According to r2SCAN ΔSCF on HSE06 geometries, a Ga atom (bonded to 4 O at 1.79 to 1.89 Å; 2.5 Å from the defect's centre; 0.7 Å into the amorphous In3GaZn2O8 from the interface) at an O vacancy with added H (charge +3; 2.2 Å into the amorphous In3GaZn2O8 from the interface) in a stack of amorphous Al$_{2}$O$_{3}$/amorphous In$_{3}$GaZn$_{2}$O$_{8}$ heterostructure (remark: atoms' shifts narrowly missed their lab check; one small model of the interface; includes a wider rearrangement of the stack; atoms move off their sites; the passivant doesn't stay bonded at the defect) has a gallium 2p binding energy minus its average over the interior of the amorphous In$_{3}$GaZn$_{2}$O$_{8}$ lacking the defect of 0.25 eV.
At the DD-RSH-CAM level, Na on Li's site in ferroelectric LiNbO3 (space group R3c) (remark: this charge state isn't settled) shows a Na–O nearest-neighbour bond length for charge +4 of 2.07 Å, an off-center displacement of Na (charge state +4) of 0.31 Å, a Na–O nearest-neighbour bond length for charge 0 of 2.19 Å, an off-center displacement of Na (charge state 0) of 0.13 Å, a Na–O nearest-neighbour bond length for charge -1 of 2.18 Å and an off-center displacement of Na (charge state -1) of 0.17 Å.
According to r2SCAN+rVV10, single Sn adatom on a free-standing pristine GaS monolayer (where it lands, in a periodic sheet of 64 atoms) has a top filled electronic level, measured from the vacuum level on the side where the atom sits of -4.41 eV and an energy of the lowest unoccupied state referenced to the atom-side vacuum level of -3.83 eV.
At the LAK on r2SCAN geometries level, a Ga atom (bonded to 5 O; 3.78 Å from the defect) at an O vacancy (charge 0; the missing O was bonded to 1 In and 2 Ga; nearest metals Ga at 1.5 Å, Ga at 1.6 Å, In at 2.3 Å, In at 3.5 Å and Ga at 3.6 Å) in non-crystalline In-Ga oxide of metal composition In:Ga = 1:1 (remark: such values missed their lab check; a learned potential made the glass; includes a lasting rearrangement of the glass) shows a ⁷¹Ga QCC (C_Q) of 13.3 MHz.
According to transition-state theory on rev-vdW-DF2//r2SCAN+rVV10, the reaction Ge2H6(g) → GeH3* + GeH3* (dissociative adsorption; the two halves go to facing atoms of two dimer rows) at whichever two nearby dimer atoms give the lowest path (bare Si and bare Si) on clean Ge(001)-2×1, with its top layer of Si (2.56 nm² cell) (remark: r2SCAN+rVV10 missed its lab check on barriers; a state with two lone dangling bonds may have a lower, spin-polarized form) has a log10 of the gas-surface reaction rate in s⁻¹ per free site at a reactant gas pressure of 1 Torr and 300 °C of 1.3, a log10 of the gas-surface reaction rate in s⁻¹ per free site at a reactant gas pressure of 1 Torr and 400 °C of 1.4, a log10 of the gas-surface reaction rate in s⁻¹ per free site at a reactant gas pressure of 1 Torr and 500 °C of 1.5, a base-10 logarithm of the rate constant (s⁻¹) at 300 °C, with the adsorbed state as the initial state of 7.5, a base-10 logarithm of the rate constant (s⁻¹) at 400 °C, with the adsorbed state as the initial state of 8.3 and a base-10 logarithm of the rate constant (s⁻¹) at 500 °C, with the adsorbed state as the initial state of 8.8.
According to optB88-vdW//rev-vdW-DF2, cyclo[C(CH$_{3}$)(O)CHCHCHCH]_ad → CH$_{3}$C(O)CHCHCHCH_ad on the (211) surface of Rh (remark: not checked against measurements) has a ΔE$_{r}$ (each adsorbed species calculated separately) of -0.34 eV.
At the PBEsol ΔSCF on HSE06 geometries level, an O atom (bonded to 1 Si at 1.58 Å and 1 In at 1.98 Å with an angle of 141°; 0.2 Å into the amorphous InGaZnO4 from the interface) in a stack of a-SiO$_{2}$/a-InGaZnO$_{4}$ stack (model 2) (remark: atoms' shifts narrowly missed their lab check; one small model of the interface) shows an O 1s binding energy shift relative to the average inside the amorphous InGaZnO$_{4}$ of 0.31 eV, an initial-state (IS) term of the O 1s core-level shift (CLS) with the mean line inside the amorphous InGaZnO$_{4}$ taken as zero of -0.61 eV and a final-state contribution to the O 1s core-level shift relative to the mean line inside the amorphous InGaZnO$_{4}$ of 0.92 eV.
At the RPBE//rev-vdW-DF2 level, Al(acac)(CH$_{3}$)$_{2}$ on the Mo(111) surface (acac: acetylacetonate) (remark: the same calculation in rev-vdW-DF2 missed its lab check on binding energies) shows a harmonic-oscillator adsorption free energy at 10 Pa, 200 °C of 0.60 eV, a harmonic-oscillator adsorption free energy at 10 Pa, 300 °C of 0.92 eV and a harmonic-oscillator adsorption free energy at 10 Pa, 400 °C of 1.25 eV.
At the HSE06 ΔSCF on r2SCAN geometries level, an O atom (neighbours Zn at 1.91 Å (which has 4 O), Zn at 2.06 Å (5 O), In at 2.15 Å (5 O), In at 2.35 Å (6 O); 1.79 Å from the defect) at an O vacancy (charge +2; the missing O was bonded to 1 In, 1 Ga and 1 Zn; nearest metals In at 2.1 Å, Ga at 2.3 Å, Zn at 2.4 Å, In at 3.0 Å and In at 3.4 Å) in InGaZnO$_{4}$ (amorphous) (remark: not checked against measurements; a learned potential made the glass; without the cell's charged background, about 0.2 eV higher per unit of positive charge) shows an oxygen 1s core-level binding energy minus its mean value in the film without defects of 0.35 eV.
According to r2SCAN-D4//ωB97X-D3(BJ), the gas-phase dissociative ionization e⁻ + BH2Et → BHEt⁺ + H + 2 e⁻ (remark: not checked against measurements) has a thermochemical threshold at 0 K of 11.21 eV.
According to LAK, Zr$_{2}$NiP$_{2}$ (space group P6$_{3}$/mmc) (r2SCAN structure) has an average carrier speed at the Fermi level of 5.22 ×10⁵ m/s.
At the HISS level, H_i in a-In-Zn-O (In:Zn = 1:5) (Fermi level at the conduction band minimum, against ½H2) (remark: a learned potential made the glass; not checked against measurements) shows a formation energy standard deviation among defect sites, charge +1 of 0.21 eV and a std. dev. of ΔE$_{f}$ among defect sites (charge state -1, only hydride sites kept at -1) of 0.42 eV.